According to DFT (PBE), the tetragonal WCu (110) surface (space group P4/mmm) (slab thickness = 14.9 Å) has a surface energy per unit area of 2.47 J m⁻². According to DFT (PBE), the Mo (111) surface (slab thickness = 5.5 Å) has a surface energy per unit area of 3.07 J m⁻². Experiment gives Mo (Im-3m) a mean surface energy of 2.6 J/m². According to PET-OMAD-S (machine-learned potential), the orthorhombic CoNiSi$_2$ (100) surface (space group Pmn2$_1$) (slab thickness = 6.3 Å) has a surface energy per unit area of 2.30 J m⁻². At the PET-MAD-S 1.6 (machine-learned potential) level, the (110) surface of cubic SrF2 (space group Fm-3m) (10.2 Å film) shows a surface energy per unit area of 0.67 J m⁻². Experimentally, SrF2 (fluorite, Fm-3m) has a surface energy of 0.356 J/m² (controlled cleavage). At the PET-OMAD-S (machine-learned potential) level, the tetragonal MgTaNbO$_6$ (100) surface (space group P$\bar{4}$2$_1$m) (slab thickness = 4.7 Å) shows a surface energy per unit area of 1.05 J m⁻². At the EAM (force field) level, the Ru (10$\bar{1}$0) surface (slab thickness = 18.6 Å) shows a surface energy per unit area of 2.93 J m⁻². According to DFT (PBE), the tetragonal TiNi$_2$AuZn$_2$ (110) surface (space group P4mm) (slab thickness = 6.3 Å) has a surface energy per unit area of 1.32 J m⁻². At the r²SCAN+D3(BJ) level, the (11-20) surface of Ge5SiC2 (space group P3m1) (3.6 Å film) (remark: doubtful: it includes the strain energy of another functional's geometry) shows a surface energy per unit area of 0.68 J m⁻². At the DFT (PBEsol) level, the tetragonal Pb$_2$SnSe$_3$ (100) surface (space group I4/mmm) (slab thickness = 6.4 Å) shows a surface energy per unit area of 0.53 J m⁻². At the LAK level, the zinc-blende HgSe (110) surface (slab thickness = 20.0 Å) (remark: doubtful: it includes the strain energy of another functional's geometry) shows a surface energy per unit area of 0.21 J m⁻². At the r2SCAN meta-GGA level, the monoclinic ordered Hf$_{0.5}$Ti$_{0.5}$Si (010) surface (space group P2$_1$/m) (slab thickness = 7.4 Å) shows a surface energy per unit area of 1.95 J m⁻². At the DFT (PBE) level, the tetragonal Hf$_3$CN$_2$ (001) surface (space group I4/mmm) (slab thickness = 6.9 Å) shows a surface energy per unit area of 1.29 J m⁻². According to DFT (PBEsol), the cubic CdO (110) surface (space group F$\bar{4}$3m) (slab thickness = 10.7 Å) has a surface energy per unit area of 0.81 J m⁻². When CdO (Fm-3m) is measured, the mean surface energy is 0.5 J/m² (rough surface enthalpy from heat of dissolution of powder, heat of solution calorimetry). According to PET-MAD-S 1.6 (machine-learned potential), the trigonal MoSiC$_2$ (11$\bar{2}$0) surface (space group P3m1) (slab thickness = 7.8 Å) has a surface energy per unit area of 1.95 J m⁻². At the SevenNet-l3i5 (machine-learned potential) level, the rhombohedral AuInSn (0001) surface (space group R$\bar{3}$m) (slab thickness = 22.9 Å) shows a surface energy per unit area of 0.26 J m⁻². According to PW91, the Au (111) surface (slab thickness = 11.8 Å) (remark: doubtful: it includes the strain energy of another functional's geometry) has a surface energy per unit area of 0.61 J m⁻². Measurements on Au (fcc, Fm-3m) find a mean surface energy of 1.4 J/m² (solid surface tension). According to EAM (force field), the orthorhombic MoW$_5$ (010) surface (space group Cmmm) (slab thickness = 20.2 Å) has a surface energy per unit area of 2.62 J m⁻². According to r2SCAN meta-GGA, the (100) surface of NiCu5 (space group C2/m) (18.4 Å film) has a surface energy per unit area of 1.63 J m⁻². According to DFT (PBE), the (001) surface of MnP-type IrSi (space group Pnma) (12.6 Å film) (remark: doubtful: it includes the strain energy of another functional's geometry) has a surface energy per unit area of 2.21 J m⁻². At the LDA (VWN) level, the cubic Co$_3$Fe (111) surface (space group Pm$\bar{3}$m) (slab thickness = 8.0 Å) (remark: doubtful: it includes the strain energy of another functional's geometry) shows a surface energy per unit area of 2.74 J m⁻². According to SCAN, the β-LiGaO$_2$ (010) surface (slab thickness = 9.6 Å) (remark: doubtful: it includes the strain energy of another functional's geometry) has a surface energy per unit area of 1.50 J m⁻². According to DFT (PBE), the orthorhombic Fe$_3$CoB$_2$ (110) surface (space group Fmm2) (slab thickness = 3.6 Å) has a surface energy per unit area of 2.58 J m⁻². According to PET-OMAD-S (machine-learned potential), the trigonal Ga$_2$NP (11$\bar{2}$0) surface (space group P3m1) (slab thickness = 3.5 Å) has a surface energy per unit area of 0.41 J m⁻². At the DFT (PBEsol) level, the orthorhombic ordered PbTe$_{0.5}$Se$_{0.5}$ (110) surface (space group Pmc2$_1$) (slab thickness = 6.4 Å) shows a surface energy per unit area of 0.15 J m⁻². According to DFT (PBE), the rock-salt NbC (001) surface (space group Fm$\bar{3}$m) (slab thickness = 13.3 Å) (remark: doubtful: it includes the strain energy of another functional's geometry) has a surface energy per unit area of 1.34 J m⁻². Experiment gives NbC (Fm-3m) a mean surface energy of 2.35 J/m². According to DFT-LDA, the monoclinic ordered Hf$_{0.5}$Ti$_{0.5}$O$_2$ (010) surface (space group Pc) (slab thickness = 4.9 Å) (remark: doubtful: it includes the strain energy of another functional's geometry) has a surface energy per unit area of 1.21 J m⁻². According to DFT (PBE), a (001)-oriented surface of galena (PbS) (space group Fm$\bar{3}$m) (slab thickness = 15.0 Å) has a surface energy per unit area of 0.19 J m⁻². According to PET-OMat-S (machine-learned potential), the (010) surface of FeCoB (space group Ima2) (10.0 Å film) has a surface energy per unit area of 3.22 J m⁻². At the PET-OMAD-S (machine-learned potential) level, the (100) surface of Ga2AlP2Sb (space group I-4m2) (6.1 Å film) shows a surface energy per unit area of 0.76 J m⁻². At the DFT (PBEsol) level, the (100) surface of FeYAsS (space group P4/nmm) (8.9 Å film) (remark: doubtful: it includes the strain energy of another functional's geometry) shows a surface energy per unit area of 0.65 J m⁻². At the MACE-MPA-0+D3(BJ) (machine-learned potential) level, the orthorhombic ZnSn$_2$O$_5$ (001) surface (space group Cmcm) (slab thickness = 10.3 Å) shows a surface energy per unit area of 1.68 J m⁻². At the r²SCAN+rVV10 level, the (100) surface of CoAuSi2 (space group Pmn21) (7.0 Å film) shows a surface energy per unit area of 1.68 J m⁻².